compound, system, method, remark, result
the reaction cyclo[CH(CH3)CH2CH2CH2CH2]* → cyclo[C(CH3)CH2CH2CH2CH2]* + H* on Ir(211), -, rev-vdW-DF2, -, "transition-state C–H bond length for the bond being broken 1.41 Å; modulus of the imaginary harmonic frequency of the transition structure on a rigid slab 651 cm⁻¹; Bader charge on the adsorbate in the transition state (net) 0.20 e; ZPE correction to Ea,fwd -0.14 eV"
7 H atoms/nm² at the interface between MnP-type NiSi(010) and MnP-type NiSi(010), "bottom-up layer sequence, 0° between close-packed rows", r²SCAN, this method missed its lab check; an idealized interface; the parted faces rebuild; a lower structure may exist, separation energy per unit area at the weakest plane 2.75 J/m^2